Computed values

| Formula | Case | Theory | Remark | Result |
|---|---|---|---|---|
| inward transport of atomic oxygen at the ScSi (010) facet terminated by scandium | in the c < a < b setting, O at 1.7 atoms/nm², going from its most stable surface site to its most stable site up to 2.15 Å beneath the surface | rev-vdW-DF2 | not checked against measurements; run without spin, though it may be magnetic | overall activation barrier Ea (not ZPE-corrected) 2.22 eV; zero-point energy correction to the barrier 0 eV; frequency factor at 300 °C 3.7e+12 s⁻¹ |
| ZnF2(110) | ligand transfer F* + SiCl4 → Cl* + SiFCl3, which hands Cl to a top Zn atom (originally bonded to 5 F), 1.65 nm² cell | ωB97M-V//r2SCAN+rVV10 | r2SCAN+rVV10 missed its lab check on barriers; a more strongly bound state lies off this path | max_(i<j) (Ej − Ei) along the reaction path, including desorption 0.60 eV |
| non-crystalline HfF4 | ligand transfer F* + Ga(CH3)3 → CH3* + GaF(CH3)2, which hands CH3 to a top Hf atom (originally bonded to 6 F), 1.39 nm² slab cell | rev-vdW-DF2//r2SCAN+rVV10 | r2SCAN+rVV10 missed its lab check on barriers; a higher saddle may lie on the way; a more strongly bound state lies off this path; one site of one small amorphous model | max_(i<j) (Ej − Ei) along the reaction path, including desorption 1.59 eV |
| θ-TaN(0001), with a full layer of NH in the places of the next N | reaction N-Ta(NtBu)(NEt2)2* + NH2 → N-Ta(NtBu)(NEt2)(NEtCHMe)* + NH3 (hydrogen abstraction by a radical; following N-H* + Ta(NtBu)(NEt2)3 → N-Ta(NtBu)(NEt2)2* + HNEt2; the grafted Ta is bonded to one N of the surface), in-plane supercell area 0.89 nm² | rev-vdW-DF2//r2SCAN+rVV10 | not checked against measurements; its electronic state is in doubt; the path ends above the lowest product, and the step's own rise may be far lower | ΔE‡_overall, largest rise from any state to a subsequent one, desorption step included 0.16 eV |
| N diffusion toward the surface at the Si-terminated (021) face of C49-phase TiSi2 | axes a < c < b, the most weakly bound atom of an adsorbed layer of 9.8 N atoms/nm² (8 per cell), with the others left on the surface, from its most stable site up to 2.37 Å deep to that on the surface | rev-vdW-DF2 | not checked against measurements; the real surface would probably be partly covered by its own adatoms; the layer reconstructs the surface, and other reconstructions may be lower; a whole plane shifted sideways, so it may depend on the slab's size; a lower route may have been missed; the highest saddle may be that of a move along the surface | overall activation barrier Ea (not ZPE-corrected) 0.57 eV |
| inward hopping of N atoms at the stepped (211) facet of Rh | 5.6 at./nm² of adsorbed N (4 per simulation cell), surface-to-subsurface migration of the weakest-bound atom between its most stable sites, final depth up to 2.15 Å, others as surface spectators | RPBE on rescaled rev-vdW-DF2 geometries | not checked against measurements; metastable, as a structure with two adatoms bonded lies lower | overall activation barrier Ea (not ZPE-corrected) 0.93 eV |
| hydroxylated monoclinic ZrO2(001) with 7.5×10¹⁴ cm⁻² bridging OH groups | reaction O-H* + Ta(NMe2)5 → O-Ta(NMe2)4* + HNMe2 (first ligand exchange), in-plane supercell area 1.07 nm² | HSE06-D3(BJ)//r2SCAN+rVV10 | r2SCAN+rVV10 missed its lab check on barriers; the path ends above the lowest product, and the step's own rise may be far lower | ΔE‡_overall, largest rise from any state to a subsequent one, desorption step included 0.90 eV |
| bixbyite In2O3(111) with a bridging hydroxyl coverage of 3.4 OH/nm² | reaction OH* + HCOOH → O2CH* + H2O (surface group's replacement), in-plane supercell area 1.78 nm² | ωB97M-V//r2SCAN+rVV10 | not checked against measurements; no saddle was found; the barrier from the intact adsorbed state is unknown; the product isn't quite the equation's | ΔE‡_overall, largest rise from any state to a subsequent one, desorption step included 0.69 eV |
| H-saturated Si(100)-2×1 (two H per dimer, one on each Si) | reaction Si-H* + Al(acac)3 → Si-Al(acac)2* + Hacac (ligand exchange on a hydrogen-ended surface), A_cell = 1.18 nm² | HSE06-D3(BJ)//r2SCAN+rVV10 | not checked against measurements; crowded by its periodic images; includes a rearrangement after desorption | effective activation barrier E_eff (maximum height of any state above any preceding state, desorption included) 2.18 eV |
| outward diffusive transport of nitrogen at the stepped (211)-oriented Ir surface | 4 N* per cell, areal density 5.5 nm⁻², weakest-binding N emerging from its minimum-energy site ≤ 2.15 Å deep to its minimum-energy surface site, other N* staying adsorbed | r2SCAN+rVV10 on rescaled rev-vdW-DF2 geometries | not checked against measurements | overall activation barrier Ea (not ZPE-corrected) 0.40 eV |
| amorphous Ta2O5 surface bearing 4.7 OH groups per nm² | reaction O-Hf(C5H5)(NMe2)2* + H2O → O-Hf(C5H5)(NMe2)(OH)* + HNMe2 (co-reactant's ligand exchange; following O-H* + HfCp(NMe2)3 → O-Hf(C5H5)(NMe2)2* + HNMe2; the grafted Hf is bonded to one O of the surface), in-plane supercell area 1.27 nm² | ωB97M-V//r2SCAN+rVV10 | r2SCAN+rVV10 missed its lab check on barriers; a higher saddle may lie on the way; a lower path may exist; one patch of a glass that a learned potential made; other bonds change too; the barrier may be largely the molecule's release from another site; the path ends above the lowest product, and the step's own rise may be far lower; the starting surface has a lower form | ΔE‡_overall, largest rise from any state to a subsequent one, desorption step included 1.40 eV |
| out-diffusion of N toward the ferromagnetic Co(0001) surface | adsorbed nitrogen at 4.2 atoms per nm² (2 per cell), only the most loosely bound atom below the surface, moving from its most favorable site between 2.15 and 4.3 Å deep to the most favorable one at most 2.15 Å deep | r2SCAN+rVV10 on rescaled rev-vdW-DF2 geometries | not checked against measurements | overall activation barrier Ea (not ZPE-corrected) 1.57 eV |
| inward hopping of S atoms at the stepped (10-15) facet of Ru | 1.0 sulfur atoms nm⁻², surface to subsurface (depth ≤ 2.15 Å), most stable site in each region | BEEF-vdW on rescaled rev-vdW-DF2 geometries | not checked against measurements; the saddle leads to a state with a displaced host atom | overall activation barrier Ea (not ZPE-corrected) 4.55 eV |
| F-terminated Si0.5Ge0.5(100)-(2×1) surface with one F per dimer atom | etch step (*Ge)GeF3 + H(g) → *Ge• + GeHF3(g) (H• breaking the last Ge-Ge back bond; once the site has reacted with 2 F2), 1.22 nm² slab cell | HSE06-D3(BJ)//r2SCAN+rVV10 | this method missed its lab check on barriers; its electronic state is in doubt; no saddle was found; one random arrangement of the alloy; semilocal DFT tends to lower or remove radicals' barriers | max_(i<j) (Ej − Ei) along the reaction path, including desorption 0.60 eV |
| outward O diffusion at ZrSi2(021) (Si-terminated) | axis convention c < a < b, Γ_O = 9.8 nm⁻² (6 atoms per cell), only the most weakly bound adatom moves, most stable site 2.58–5.16 Å deep → most stable site 0–2.58 Å deep | RPBE on rescaled rev-vdW-DF2 geometries | not checked against measurements | overall activation barrier Ea (not ZPE-corrected) 1.02 eV |
| Si diffusing inward at the Al-terminated γ-TiAl(110) surface | indices of the four-atom cell, 1.5 Si atoms/nm², from its most stable site on the surface to that up to 2.15 Å deep | RPBE on rescaled rev-vdW-DF2 geometries | not checked against measurements; metastable, as a structure with a displaced host atom lies lower; a whole plane shifted sideways, so it may depend on the slab's size; a lower route may have been missed; the saddle leads to a state with a displaced host atom | overall activation barrier Ea (not ZPE-corrected) 1.84 eV |
| (001) facet of SnF4 | ligand transfer F* + TiCl4 → Cl* + TiFCl3, which hands Cl to a top Sn atom (originally bonded to 6 F; already with 1 Cl in place of as many F), 1.65 nm² slab cell | RPBE//r2SCAN+rVV10 | r2SCAN+rVV10 missed its lab check on barriers; a lower path may exist; the product has a lower form; the saddle may be that of another motion | max_(i<j) (Ej − Ei) along the reaction path, including desorption 0.96 eV |
| inward transport of atomic nitrogen at the NbSi2 (10-12) facet terminated by silicon | 1.0 nitrogen atoms nm⁻², surface to subsurface (depth ≤ 2.15 Å), most stable site in each region | BEEF-vdW on rescaled rev-vdW-DF2 geometries | not checked against measurements | overall activation barrier Ea (not ZPE-corrected) 1.89 eV |
| β-Ga2O3(010) slab with a fluorinated surface holding 11.6 F per nm² | ligand transfer F* + CH3COCl → Cl* + CH3COF, which hands Cl to a top Ga atom (originally bonded to 3 F and 2 O), 1.37 nm² slab cell | RPBE//r2SCAN+rVV10 | r2SCAN+rVV10 missed its lab check on barriers; a lower path may exist; a more strongly bound state lies off this path; the barrier may be largely the molecule's release from another site; the ligand ends on another atom; the saddle covers only part of the step; the surface is metastable, as it has a lower form | max_(i<j) (Ej − Ei) along the reaction path, including desorption 0.31 eV |
| inward diffusion of H at the Mo(111) surface | the most weakly bound atom of an adsorbed layer of 15.5 H atoms/nm² (8 per cell), with the others left on the surface, from its most stable site on the surface to that up to 2.15 Å deep | BEEF-vdW on rescaled rev-vdW-DF2 geometries | not checked against measurements; a lower route may have been missed | overall activation barrier Ea (not ZPE-corrected) 0.87 eV |
| diffusion of subsurface N toward the Si/Ti-terminated Ti5Si3(0001) surface | 2 N* per cell, areal density 4.2 nm⁻², weakest-binding N emerging from its minimum-energy site ≤ 2.15 Å deep to its minimum-energy surface site, other N* staying adsorbed | BEEF-vdW on rescaled rev-vdW-DF2 geometries | not checked against measurements; a whole plane shifted sideways, so it may depend on the slab's size; a lower route may have been missed | overall activation barrier Ea (not ZPE-corrected) 3.15 eV |
| fluorinated α-Al2O3(0001), with 10.2 F per nm² | ligand transfer F* + SiCl(CH3)3 → Cl* + SiF(CH3)3, which hands Cl to a top Al atom (originally bonded to 2 O and 2 F), 1.37 nm² cell | ωB97M-V//r2SCAN+rVV10 | r2SCAN+rVV10 missed its lab check on barriers; a more strongly bound state lies off this path; the starting site has a lower form | max_(i<j) (Ej − Ei) along the reaction path, including desorption 0.94 eV |
| inward transport of atomic oxygen at the PtSi (011) facet terminated by silicon | in the b < a < c setting, O surface density 1.3 atoms/nm², from the most stable site in the top 2.37 Å to the most stable site 2.37 to 4.73 Å below the surface | rev-vdW-DF2 | not checked against measurements; metastable, as a structure with a displaced host atom lies lower | overall activation barrier Ea (not ZPE-corrected) 1.20 eV; zero-point energy correction to the barrier -0.03 eV; frequency factor at 300 °C 7.1e+12 s⁻¹ |
| (100)-oriented β-ZrF4 surface | ligand transfer F* + TiBr4 → Br* + TiFBr3, which hands Br to a top Zr atom (originally bonded to 6 F), 1.54 nm² slab cell | ωB97M-V//r2SCAN+rVV10 | r2SCAN+rVV10 missed its lab check on barriers; a higher saddle may lie on the way; a more strongly bound state lies off this path; the saddle may be that of another motion | max_(i<j) (Ej − Ei) along the reaction path, including desorption 0.94 eV |
| (01-12) facet of InF3 | ligand transfer F* + HCOOH → HCOO* + HF, which hands HCOO to a top In atom (originally bonded to 6 F), 1.17 nm² slab cell | HSE06-D3(BJ)//r2SCAN+rVV10 | r2SCAN+rVV10 missed its lab check on barriers; a lower path may exist; the barrier may be largely the molecule's release from another site; the product has a lower form | max_(i<j) (Ej − Ei) along the reaction path, including desorption 1.20 eV |
| NH2/H-terminated AlN(10-10) (one NH2 per surface Al, one H per surface N) | reaction N-AlMeCl* + H → N-AlMe* + HCl (ligand's removal by a hydrogen atom; following N-H* + AlMe2Cl → N-AlMeCl* + CH4; the grafted Al is bonded to one N and one NH2 of the surface), A_cell = 0.93 nm² | r2SCAN+rVV10 | not checked against measurements; a lower path may exist; includes a rearrangement after desorption; no saddle was found | effective activation barrier E_eff (maximum height of any state above any preceding state, desorption included) 1.28 eV |
| α-cristobalite SiO2(101) with 4.9 Si-CH3 per 100 Å² | etch step (*O)3Si(CH3) + HF(g) + HF(g) → (*O)2SiF(CH3) + *OH + HF(g) (HF breaking the Si-O back bond, with a second HF as the proton's relay), A_cell = 1.63 nm² | rev-vdW-DF2//r2SCAN+rVV10 | r2SCAN+rVV10 missed its lab check on barriers; a better way to the gas may need less; a higher saddle may lie on the way; the saddle covers only a later part of the step | ΔE_overall (maximum of later-state minus earlier-state energy, incl. desorption) 1.52 eV |
| outward diffusion of F at the Co/Si-terminated CoSi(100) surface | the most weakly bound atom of an adsorbed layer of 5.1 F atoms/nm² (4 per cell), with the others left on the surface, from its most stable site up to 2.15 Å deep to that on the surface | BEEF-vdW on rescaled rev-vdW-DF2 geometries | not checked against measurements; the saddle leads to a state with another adatom moved | overall activation barrier Ea (not ZPE-corrected) 0.03 eV |
| N out-diffusion at the Ti(0001) surface | 1.9 N atoms/nm², from the most stable subsurface site within 2.15 Å of the surface to the most stable surface site | RPBE on rescaled rev-vdW-DF2 geometries | the same calculation in rev-vdW-DF2 missed its lab check; magnetic, but relaxed without spin | overall activation barrier Ea (not ZPE-corrected) 1.18 eV |
| inward diffusion of F at the Si-terminated NiSi2(111) surface | the most weakly bound atom of an adsorbed layer of 5.9 F atoms/nm² (3 per cell), with the others left on the surface, from its most stable site on the surface to that up to 2.58 Å deep | r2SCAN+rVV10 on rescaled rev-vdW-DF2 geometries | not checked against measurements; a whole plane shifted sideways, so it may depend on the slab's size; the saddle leads to a state with another adatom moved | overall activation barrier Ea (not ZPE-corrected) 4.53 eV |
| hydroxylated monoclinic HfO2(-111) with 2.3 terminal OH, 2.3 bridging OH and 2.3 H2O per nm² | reaction O-H* + Sn(NMe2)4 → O-Sn(NMe2)3* + HNMe2 (first ligand exchange), in-plane supercell area 1.31 nm² | ωB97M-V//r2SCAN+rVV10 | r2SCAN+rVV10 missed its lab check on barriers; a barrierless path may exist; the path ends above the lowest product, and the step's own rise may be far lower | ΔE‡_overall, largest rise from any state to a subsequent one, desorption step included 1.12 eV |
| hydroxylated wurtzite ZnO(0001), with 5.6 bridging OH per nm² | reaction OH* + H2S → SH* + H2O (surface group's replacement), 1.08 nm² cell | HSE06-D3(BJ)//r2SCAN+rVV10 | not checked against measurements; a barrierless path may exist; a higher saddle may lie on the way; other bonds change too; the polar slab has an unscreened field; the product isn't quite the equation's; the saddle covers only a later part of the step | ΔE‡_overall, largest rise from any state to a subsequent one, desorption step included 0.91 eV |